crystal, theory, remark, "ΔE_seg (reference: most stable solute site in bulk Ir, negative = segregation favored) [eV]"
S diffusion along the Σ5 (310)[001] symmetric tilt grain boundary in fcc Ir, DFT (PBEsol), the same calculation in r2SCAN missed its lab check, -2.04